DFT results

formula & system & theory & remark & pre-reaction adsorption energy, negative when bound [eV] & reaction energy ΔE, separated reactants → separated products [eV] & E_rxn with the gaseous product still adsorbed, relative to the separated reactants [eV] & energy of desorption of the gaseous product [eV] \\
\hline
H-terminated Si(001)-(2×1) with rebonded SB steps & reaction Ge2H6(g) + H* → GeH3* + GeH4(g) (exchange with a surface group; the molecule's Ge atom gives one of its own H atoms to the leaving group, and takes the surface's) at a surface Si atom that is rebonded to a step, periodic surface cell, 4.73 nm² & HSE06-D3(BJ)//r2SCAN+rVV10 & not checked against measurements & -0.53 & -0.25 & -0.56 & 0.31 \\